DFT results

## AuGaGeSe2Te2 (space group C2)
PBE+D3(BJ) results
electron effective mass: 0.06 m_0

## alpha-bismuth(III) selenide, two-dimensional crystal, 2L
PBE+D3(BJ) results
electron effective mass: 0.10 m_0